First-principles data

When the reaction Hf* + 4 F* + SiBr4(g) → Hf vacancy + HfF3Br(g) + SiFBr3(g) at a top Hf atom (originally bonded to 5 F and 1 O) on amorphous HfO₂ film surface carrying 6.7 fluorine atoms per nm² (simulation cell with a 1.19 nm² cross-section parallel to the surface) is calculated with HSE06-D3(BJ)//r2SCAN+rVV10 (remark: r2SCAN+rVV10 missed its lab check on which materials etch; one patch of a glass that a learned potential made; the surface is metastable, as it has a lower form), the overall reaction energy per atom removed is 3.68 eV.